Ti₂Mo₂C₃N in R-3m, no. 166
functional: MACE-MPA-0 (machine-learned potential)
formation enthalpy: -0.65 eV per atom

Mg3CdTi4N8 in P1
functional: vdW-DF2
remark: doubtful: it includes the strain energy of another functional's geometry
formation enthalpy: -1.29 eV per atom

Sr₂SnP₂ in Immm, no. 71
functional: PET-OMAD-S (machine-learned potential)
formation enthalpy: -0.85 eV per atom

CaPd6Bi in Cmmm
functional: SevenNet-l3i5 (machine-learned potential)
formation enthalpy: -0.40 eV per atom

PbSn2Se2Te in P3m1
functional: DFT-r2SCAN
formation enthalpy: -0.44 eV per atom

TaMoN in P4/nmm, no. 129
functional: BEEF-vdW
formation enthalpy: -0.71 eV per atom

Cs₄NiO₄ in C2/m, no. 12
functional: DFT-r2SCAN
formation enthalpy: -1.21 eV per atom

K₃Ba₆SbAs₂O₃ in C2/m, no. 12
functional: DFT-PBEsol
formation enthalpy: -1.51 eV per atom

Fe₂ZnSi in P4/mmm, no. 123
functional: MS-B86bl
formation enthalpy: -0.10 eV per atom

PdAuIn₄ in P4/mmm, no. 123
functional: PET-OMat-S (machine-learned potential)
formation enthalpy: -0.34 eV per atom

Ba₂Au₃Se₂Te₂ in I4/mmm, no. 139
functional: DFT-PBEsol
formation enthalpy: -0.65 eV per atom

Mg₃LaY₂Ag₃ in Amm2, no. 38
functional: vdW-DF2
formation enthalpy: -0.32 eV per atom

CaGeTe₂ in P4/mmm, no. 123
functional: vdW-DF-cx
formation enthalpy: -0.91 eV per atom

PuFe₂Si₂ in I4/mmm, no. 139
functional: MACE-MPA-0 (machine-learned potential)
remark: not the ground state
formation enthalpy: -0.54 eV per atom

Zr₃Pd₂Ni₂Bi₂As₂ in Pm, no. 6
functional: DFT-HSE06
remark: doubtful: it includes the strain energy of another functional's geometry
formation enthalpy: -0.76 eV per atom

V₆PdPt in Pm-3, no. 200
functional: OFR2
formation enthalpy: -0.30 eV per atom